{"compound": "AuLi5N2", "space_group": "C2/m", "method": "r2SCAN", "volume [Å³ per atom]": 11.2}